DFT results

Crystal; Space group; Case; Theory; Remark; Result
IrCo2PtAl4; R-3m, #166; -; LDA; -; magnetic moment 0.1 μ_B/atom
monoclinic benzene (C6H6); -; biaxially strained by -1.5% in the (001) plane; HSE06+D3; doubtful; hole conductivity effective mass (directional harmonic mean) 2.387 m_0
NiMn2TiO6; R3, #146; -; PBEsol; -; lowest zone-center optical phonon frequency (negative if imaginary) 161.4 cm⁻¹
Al6Se5S; P3m1; -1.5% biaxial strain in the (0001) plane; rev-vdW-DF2; -; volume 24 Å3/atom